intermetallic Ti5Rh in #123, Mn_Ti defect (next to 1 Rh and 12 Ti), site fraction 1/20 | DFT-r2SCAN | lattice parameter along the a axis: 3.112 angstrom | length of lattice vector c: 9.827 angstrom | mean dopant–neighbour distance over the 13 closest atoms: 2.790 angstrom | relative change in volume per atom: -2.878 %
scandium palladium germanide (ScPd7Ge2) in #139 | optPBE-vdW (remark: doubtful: it includes the strain energy of another functional's geometry) | enthalpy of formation: -0.60 eV atom⁻¹
(1 1 0)-oriented intermetallic La2PdGa surface in #123, 10.3-Å-thick slab | r²SCAN+SOC (remark: doubtful) | density of states N(E) averaged over approximately E_F ± 0.2 eV: 0.701 states/eV per atom
GeSb2Te4 in #160 | MGGAC | computed widest gap in the density of states around E_F: 0.321 eV | computed gap between the highest occupied and lowest unoccupied levels: 0.321 eV
yttrium iridium rhodium boride (Y2Ir4RhB4) in #69 | r²SCAN+SOC | density of states N(E) averaged over approximately E_F ± 0.4 eV: 0.260 states/eV per atom
C2Hf2N3Zr3 in #8, neutral V_C defect (next to 6 Zr), 30-atom host supercell, chemical potentials taken from the elemental phases | r²SCAN+SOC (remark: doubtful: it includes the strain energy of another functional's geometry) | formation energy: 1.96 eV
palladium nickel silicide (Pd3NiSi4) in #6, neutral V_Pd defect (site 3 of 3), supercell of 32 atoms | DFT-HSE06 | density of states N(E) averaged over approximately E_F ± 0.4 eV: 0.225 states/eV per atom
intermetallic Ca4PtAu in #123 | DFT-r2SCAN | enthalpy of formation: -0.70 eV atom⁻¹
intermetallic SrAg3Ga2 in #2, neutral V_Ag defect (next to 5 Ag and 4 Ga), 24-atom host supercell, chemical potentials taken from the elemental phases | DFT-PBEsol | formation energy: 0.94 eV
intermetallic V3Ni5 in #55, Zr_V defect (next to 8 Ni and 4 V), site fraction 1/12 | r²SCAN+rVV10 | density of states N(E) averaged over approximately E_F ± 0.4 eV: 1.004 states/eV per atom
magnesium manganese phosphide (MgMnP) in #129, (1 0 0) surface, 5.6-Å-thick slab | DFT-HSE06 | computed bandgap: 0.00 eV
Bi3As5Te6 in Pm | DFT-r2SCAN | mixing enthalpy with respect to R-3m Bi4Te3 and R-3m As4Te3: 11.84 meV per atom